Calculated properties

r2SCAN run on NaRhSe2 [R-3m] finished: volume = 20.4 Å³ per atom
r2SCAN run on VZnAlGa [Pmm2], 2 + 2 superlattice finished: volume = 14.2 Å³ per atom
HSE06 run on YAgGe [P63/mmc] finished: volume = 21.4 Å³ per atom
r2SCAN+D3(BJ) run on 4H-stannic sulfide [P6_3mc, No. 186] finished: volume = 23.0 Å³ per atom